Simulation summary

interstitial O atom near the interface of a HfSiO$_{4}$ layer on Si(001), 0.5 Å into the Si from interface 2 (lower Si(001) face against HfSiO$_{4}$), q=+2 bonding 3 Si, q=-2 bonding 2 Si | hybrid DFT (HSE06) (remark: one site in one model; one charge is only metastable; its rebonding leaves an atom further out short of a bond; this method missed its lab check) | E(0/-2) − E$_{V}$, with E$_{V}$ of amorphous HfSiO$_{4}$ 5.70 eV | depth of the (0/-2) defect level below the conduction band edge of amorphous HfSiO$_{4}$ 0.20 eV